monoclinic CdSbS2Br (C2/m, monoclinic) was studied in HSE06, where its calculated minimum vertical gap between the valence and conduction bands equals 2.33 eV, its calculated E_g^SOC equals 2.26 eV and its calculated spin-orbit-corrected direct band-gap energy equals 2.28 eV.
Within r2SCAN+rVV10, Ag2GeSiSe4 (Pmn21) is found to have a calculated minimum vertical gap between the valence and conduction bands of 1.68 eV.
Within HSE06, trigonal CsLi2AcSb2 (P-3m1, trigonal) is found to have a calculated minimum vertical gap between the valence and conduction bands of 1.56 eV, a calculated E_g^SOC of 1.02 eV and a calculated spin-orbit-corrected direct band-gap energy of 1.33 eV.
trigonal MgZn2As2 (P-3m1, trigonal) was studied in HSE06, where its calculated minimum vertical gap between the valence and conduction bands equals 1.56 eV and its calculated E_g^SOC equals 0.60 eV.
orthorhombic BaSrSi (Pnma, orthorhombic) was studied in HSE06, where its calculated minimum vertical gap between the valence and conduction bands equals 0.91 eV and its calculated E_g^SOC equals 0.91 eV.
monoclinic KAsH (C2/m, monoclinic) was studied in HSE06, where its calculated minimum vertical gap between the valence and conduction bands equals 1.01 eV and its calculated E_g^SOC equals 0.85 eV.
Eu5(BO3)3Cl (C2221) was studied in HSE06, where its calculated minimum vertical gap between the valence and conduction bands equals 2.33 eV.
tetragonal Fr2NiCl5 (P4/mmm, tetragonal) was studied in r2SCAN+U+rVV10, where its calculated minimum vertical gap between the valence and conduction bands equals 0.74 eV and its calculated E_g^SOC equals 0.72 eV.